OH-covered amorphous HfO₂ (6.7 nm⁻²) at a HF coverage of 1.7 nm⁻², 1.20 nm² slab cell
functional: HSE06//r2SCAN+rVV10
remark: a rebuilt layer, which a real surface needn't reach; one patch of a glass that a learned potential made
energy of the slab's highest occupied electronic state, with the vacuum level at zero: -6.88 eV
conduction band minimum of the slab relative to vacuum: -1.41 eV

low-quartz SiO₂ (0001) surface covered with geminal silanols at 9.7 OH groups per nm², etch step (*O)2Si(OH)2 + H3PO4(g) → (*O)Si(OH)2(OPO(OH)2) + *OH (H3PO4 breaking the Si-O back bond), A_cell = 1.44 nm²
functional: r2SCAN+rVV10
energy of the highest occupied state of the initial slab, referenced to vacuum: -8.38 eV
position of the slab's lowest empty level prior to reaction, with the vacuum level set to zero: -1.92 eV
Δμz per cell (TS − initial surface, z pointing out of the surface): 0.53 e Å